{"compound": "an O vacancy near the interface of Al2O3 on As-terminated GaAs(001)", "system": "1.8 Å into the amorphous Al2O3 from interface 1, the upper As-terminated (001) face of GaAs against Al2O3, total charge +2, reaction: H in the O vacancy + H on a nearby anion → the vacancy + H2", "method": "DFT-r2SCAN", "remark": "one path at one site in one model; a carrier stays in the bands, so the reacting atoms have another charge; a lower spin state wasn't relaxed; only H's modes are counted, with one too many at the saddle; not checked against measurements", "zero-point energy correction to the forward activation energy, with hydrogen [eV]": -0.020, "zero-point energy of the transition state minus that of the reactant state, with deuterium [eV]": -0.014, "zero-point correction to the reverse barrier with hydrogen [eV]": 0.110, "ZPE(transition state) − ZPE(final state) for deuterium [eV]": 0.078, "ZPE correction to the reaction energy (H) [eV]": -0.130, "reaction ZPE change, products minus reactants, with D [eV]": -0.092}
{"compound": "germanium dangling bond with two Ge neighbors and one O neighbor, near the interface between Ge(001) and Al2O3", "system": "0.9 Å into the Ge from interface 1, the upper (001) face of Ge against Al2O3, total charge +1, reaction: Ge-H → bare Ge + H in a nearby bond", "method": "DFT-r2SCAN", "remark": "one path at one site in one model; the bonds that change differ from those named; an end point may not be fully relaxed; only H's modes are counted; not checked against measurements", "zero-point energy correction to the forward activation energy, with hydrogen [eV]": -0.063, "zero-point energy of the transition state minus that of the reactant state, with deuterium [eV]": -0.045, "zero-point correction to the reverse barrier with hydrogen [eV]": -0.052, "ZPE(transition state) − ZPE(final state) for deuterium [eV]": -0.037, "ZPE correction to the reaction energy (H) [eV]": -0.011, "reaction ZPE change, products minus reactants, with D [eV]": -0.008}
{"compound": "an O vacancy near the interface of Al-doped HfO2/SiO2 on Si(001)", "system": "0.8 Å into the amorphous SiO2 from interface 2, the first interface of SiO2 with HfO2, total charge 0, reaction: Si-Si + H2O → Si-OH + H-Si", "method": "DFT-r2SCAN", "remark": "one path at one site in one model; an end point may not be fully relaxed; only H's modes are counted, with one too many at the saddle; not checked against measurements", "zero-point energy correction to the forward activation energy, with hydrogen [eV]": -0.137, "zero-point energy of the transition state minus that of the reactant state, with deuterium [eV]": -0.097, "zero-point correction to the reverse barrier with hydrogen [eV]": -0.058, "ZPE(transition state) − ZPE(final state) for deuterium [eV]": -0.041, "ZPE correction to the reaction energy (H) [eV]": -0.078, "reaction ZPE change, products minus reactants, with D [eV]": -0.056}
{"compound": "V_O near the SiO2/Si(001) interface, model 3", "system": "0.1 Å into the amorphous SiO2 from interface 1, total charge 0, reaction: Si-Si + H2O → Si-OH + H-Si", "method": "DFT-r2SCAN", "remark": "one path at one site in one model; only H's modes are counted; not checked against measurements", "zero-point energy correction to the forward activation energy, with hydrogen [eV]": -0.145, "zero-point energy of the transition state minus that of the reactant state, with deuterium [eV]": -0.103, "zero-point correction to the reverse barrier with hydrogen [eV]": -0.053, "ZPE(transition state) − ZPE(final state) for deuterium [eV]": -0.038, "ZPE correction to the reaction energy (H) [eV]": -0.092, "reaction ZPE change, products minus reactants, with D [eV]": -0.065}
{"compound": "an As dangling bond (backed by one As, one Ga and one In) near the interface of Al2O3 on As-terminated In0.5Ga0.5As(001)", "system": "1.4 Å into the In0.5Ga0.5As from interface 2, the lower As-terminated (001) face of In0.5Ga0.5As against Al2O3, total charge -1, reaction: As-H → H in one of that atom's back bonds", "method": "DFT-r2SCAN", "remark": "one path at one site in one model; an end point may not be fully relaxed; only H's modes are counted; not checked against measurements", "zero-point energy correction to the forward activation energy, with hydrogen [eV]": -0.051, "zero-point energy of the transition state minus that of the reactant state, with deuterium [eV]": -0.036, "zero-point correction to the reverse barrier with hydrogen [eV]": 0.006, "ZPE(transition state) − ZPE(final state) for deuterium [eV]": 0.004, "ZPE correction to the reaction energy (H) [eV]": -0.056, "reaction ZPE change, products minus reactants, with D [eV]": -0.040}
{"compound": "an O vacancy near the interface of HfO2 on GaN(0001)", "system": "0.8 Å into the amorphous HfO2 from interface 1, the Ga face, (0001), of GaN against HfO2, total charge 0, reaction: the O vacancy + H2 → 2 H on its cations", "method": "DFT-r2SCAN", "remark": "one path at one site in one model; more than one step, with one saddle converged; only H's modes are counted; not checked against measurements", "zero-point energy correction to the forward activation energy, with hydrogen [eV]": -0.109, "zero-point energy of the transition state minus that of the reactant state, with deuterium [eV]": -0.077, "zero-point correction to the reverse barrier with hydrogen [eV]": -0.069, "ZPE(transition state) − ZPE(final state) for deuterium [eV]": -0.049, "ZPE correction to the reaction energy (H) [eV]": -0.040, "reaction ZPE change, products minus reactants, with D [eV]": -0.028}